[r2SCAN+rVV10] AuAgS in Fd-3m: heat of formation = -0.01 eV per atom
[DFT (r2SCAN)] Al3ThC in Cmcm: magnetic moment = 0.00 μB per atom
[PBEsol, with the gap widened to HSE06's] BaGaSbO in Pmn21, carriers: holes: ion-clamped dielectric constant (E_g increased to the HSE06 value) = 8.1, static relative permittivity ε_r with the bandgap opened to match HSE06 = 14.2
[DFT (r2SCAN)] Ni3Be2Si4 in P-3m1: second-largest principal plasma energy ħω_p as a fraction of the largest = 1
[AMSET (r2SCAN's bands fitted to HSE06's, with spin-orbit coupling)] SnTiBa2O6 in Fm-3m, temperature: 600, bands: hse06, carriers: electrons, doping: 21: AMSET-calculated thermoelectric power at 600 K with 10²¹ conduction electrons/cm³ = -80 uV/K
[DD-r2SCANH with spin-orbit coupling] KLiZnO2 in C2/m: energy by which the lowest direct gap exceeds the band gap with the DD-r2SCANH functional = 0.00 eV
[hybrid DFT (HSE06)] SrSn2Br2F4 in I4/mmm: theoretical minimum direct energy gap = 3.41 eV
[DFT-PBEsol] SnCdRh2 in Fm-3m: theoretical electronic band gap = 0.00 eV
[DFT (r2SCAN)] CrNaGeS4 in Pm: theoretical minimum direct energy gap = 1.21 eV
[DFT (r2SCAN)] K2C2O4 (potassium ethanedioate) in Cmmm: static ε_r = 5.5
[r2SCAN with independent particles and HSE06's gap, at long wavelengths] BaHgO2 in R-3m: Δn(ω→0) in the IPA = 0.292, index of refraction n(λ → ∞) at the independent-particle level = 1.88
[hybrid DFT (HSE06)] AlGaPd2Ta2 in P-4m2 (remark: without LO-TO splitting): maximum zone-center phonon frequency (no LO-TO splitting) = 311 cm⁻¹
[DFT (r2SCAN)] CdHgMg in Amm2: volume = 21.1 Å³/atom
[hybrid DFT (HSE06)] TlK3F4 in Pm-3m: theoretical minimum direct energy gap = 5.23 eV, mass density = 4.06 g/cm^3, energy relative to the most stable decomposition products = 19 meV/atom
[hybrid DFT (HSE06)] RaBaN2H2 in P4mm: theoretical electronic band gap = 2.29 eV
[r2SCAN+rVV10] VTlLiCsO4 in Cmc21: volume = 17.6 Å³/atom
[r2SCAN+rVV10] AlF3 in P6/mmm: lowest optical phonon frequency at Γ = 148 cm⁻¹, maximum phonon frequency ω_max at Γ (with NAC) = 813 cm⁻¹
[DFT (r2SCAN)] ScCuTe2 in P3m1: magnetic moment = 0.00 μB per atom
[r2SCAN+rVV10] Li2CaGeO4 in I-42m: magnetic moment = 0.00 μB per atom
[r2SCAN+rVV10] CdLiKTe2 in P3m1: heat of formation = -0.99 eV per atom
[DFT (r2SCAN)] ZrHgCu2Se4 in I-42m: theoretical electronic band gap = 0.53 eV
[r2SCAN+rVV10] KGe2I5 in I4/mcm: highest hole effective mass in any crystal direction = 2.78 m₀, VB1–VB2 splitting at the VBM = 0.26 eV, minimum interband spacing to the next-higher band over near-edge electron states = 0.70 eV, minimum splitting between the top two valence bands near the VBM = 0.01 eV
[r2SCAN+rVV10] AlVO4 (aluminium orthovanadate) in Cmm2: volume = 9.3 Å³/atom
[DFT (r2SCAN)] BeP2O4F4 in I-42d: heat of formation = -2.74 eV per atom